| Compound | Space group | Theory | Remark | MgGeO3–MgSnO3 mixing energy (Cmcm endmembers as reference) [meV per atom] |
|---|---|---|---|---|
| Mg2SnGeO6 | No. 12 | r2SCAN | doubtful: the cell and its end members may not have kept one structure | 12.05 |